DFT results

compound  space group  method  result
Hf₂Ni₂GaSb  I4̄2d, No. 122  DFT-r2SCAN  nearest-neighbour bond length d(Hf–Ni) 2.53 Å; nearest-neighbour bond length d(Ni–Ga) 2.58 Å; nearest-neighbour bond length d(Ni–Sb) 2.58 Å
Pd₂CuSn  Fm3̄m, No. 225  DFT-r2SCAN  nearest-neighbour bond length d(Pd–Cu) 2.71 Å; nearest-neighbour bond length d(Pd–Sn) 2.71 Å
Sr₃SnSe₄  P4/mmm, No. 123  r²SCAN+rVV10  nearest-neighbour bond length d(Sn–Se) 3.06 Å; nearest-neighbour bond length d(Sr–Se) 3.06 Å
HgGa₄Sb₄Te  R3m, No. 160  r²SCAN+rVV10  nearest-neighbour bond length d(Ga–Te) 2.62 Å; nearest-neighbour bond length d(Ga–Sb) 2.65 Å; nearest-neighbour bond length d(Hg–Sb) 2.71 Å
La₅Bi₂Sb₂  Cmce, No. 64  r²SCAN+rVV10  nearest-neighbour bond length d(La–Sb) 3.25 Å; nearest-neighbour bond length d(La–Bi) 3.31 Å
Fr₂LiBiBr₆  Fm3̄m, No. 225  r²SCAN+rVV10  nearest-neighbour bond length d(Li–Br) 2.72 Å; nearest-neighbour bond length d(Bi–Br) 2.84 Å; nearest-neighbour bond length d(Fr–Br) 3.93 Å
Ba₂YCu₃O₆F  Pmmm, No. 47  r²SCAN+U  nearest-neighbour bond length d(Cu–O) 1.86 Å; nearest-neighbour bond length d(Cu–F) 1.97 Å; nearest-neighbour bond length d(Y–O) 2.39 Å; nearest-neighbour bond length d(Ba–O) 2.78 Å
HfMo₃Mn₈  P3m1, No. 156  DFT-r2SCAN  Mn–Mn nearest-neighbor distance 2.39 Å; Mo–Mo nearest-neighbor distance 2.74 Å; nearest-neighbour bond length d(Mo–Mn) 2.81 Å; nearest-neighbour bond length d(Hf–Mn) 2.89 Å
Ni₅Zn₂Sb  I4/mmm, No. 139  DFT-r2SCAN  nearest-neighbour bond length d(Ni–Zn) 2.47 Å; Ni–Ni nearest-neighbor distance 2.59 Å; nearest-neighbour bond length d(Ni–Sb) 2.59 Å
Ca₂Ni₂Ge  C2/c, No. 15  DFT-r2SCAN  nearest-neighbour bond length d(Ni–Ge) 2.40 Å; nearest-neighbour bond length d(Ca–Ni) 2.90 Å
Ag₆Zn₆In  Immm, No. 71  DFT-r2SCAN  Zn–Zn nearest-neighbor distance 2.57 Å; nearest-neighbour bond length d(Ag–Zn) 2.74 Å; nearest-neighbour bond length d(Ag–In) 3.01 Å
K₆CuSi₂O₈  P1̄, No. 2  r²SCAN+U  nearest-neighbour bond length d(Si–O) 1.62 Å; nearest-neighbour bond length d(Cu–O) 1.95 Å; nearest-neighbour bond length d(K–O) 2.63 Å
NbTe₄Br  C2/c, No. 15  r²SCAN+rVV10  Te–Te nearest-neighbor distance 2.81 Å; nearest-neighbour bond length d(Nb–Te) 2.85 Å; nearest-neighbour bond length d(Te–Br) 2.99 Å
CaZr(AsO₄)₂  I4̄m2, No. 119  DFT-r2SCAN  nearest-neighbour bond length d(As–O) 1.69 Å; nearest-neighbour bond length d(Zr–O) 2.20 Å; nearest-neighbour bond length d(Ca–O) 2.28 Å
MgMnCl₆  C2, No. 5  r²SCAN+U+rVV10  nearest-neighbour bond length d(Mn–Cl) 2.29 Å; nearest-neighbour bond length d(Mg–Cl) 2.46 Å
C₁₇H₁₂Br₂N₄O₂S  P1̄, No. 2  r²SCAN+rVV10  nearest-neighbour bond length d(C–S) 1.72 Å; nearest-neighbour bond length d(C–Br) 1.89 Å
C₁₄H₁₆NiO₂P₂Se₄  P1̄, No. 2  r²SCAN+rVV10  nearest-neighbour bond length d(H–C) 1.08 Å; C–C nearest-neighbor distance 1.38 Å; nearest-neighbour bond length d(C–O) 1.45 Å; nearest-neighbour bond length d(P–O) 1.59 Å; nearest-neighbour bond length d(P–Se) 2.16 Å; nearest-neighbour bond length d(Ni–Se) 2.34 Å
Ge₃As₂P  C2/m, No. 12  r²SCAN+rVV10  nearest-neighbour bond length d(Ge–P) 2.34 Å; nearest-neighbour bond length d(Ge–As) 2.44 Å; Ge–Ge nearest-neighbor distance 2.45 Å
Pd₂BiTe  P6̄m2, No. 187  DFT-r2SCAN  Pd–Pd nearest-neighbor distance 2.83 Å; nearest-neighbour bond length d(Pd–Te) 2.83 Å; nearest-neighbour bond length d(Pd–Bi) 2.84 Å
LiCuHfSeS₂  Cmcm, No. 63  DFT-r2SCAN  nearest-neighbour bond length d(Cu–S) 2.25 Å; nearest-neighbour bond length d(Cu–Se) 2.42 Å; nearest-neighbour bond length d(Hf–S) 2.55 Å; nearest-neighbour bond length d(Li–S) 2.84 Å
Ca₂Ni₄AlSn₃  P4̄m2, No. 115  DFT-r2SCAN  nearest-neighbour bond length d(Ni–Al) 2.51 Å; nearest-neighbour bond length d(Ni–Sn) 2.51 Å; nearest-neighbour bond length d(Ca–Sn) 3.26 Å
Sr₂PaSe₄  Pbam, No. 55  r²SCAN+rVV10  nearest-neighbour bond length d(Pa–Se) 2.82 Å; nearest-neighbour bond length d(Sr–Se) 3.08 Å
Y₂Ni₅Zn₅  Pmmm, No. 47  DFT-r2SCAN  nearest-neighbour bond length d(Ni–Zn) 2.43 Å; Zn–Zn nearest-neighbor distance 2.50 Å; nearest-neighbour bond length d(Y–Zn) 2.86 Å
Ca₆Te₅Se  C2/m, No. 12  r²SCAN+rVV10  nearest-neighbour bond length d(Ca–Se) 3.04 Å; nearest-neighbour bond length d(Ca–Te) 3.13 Å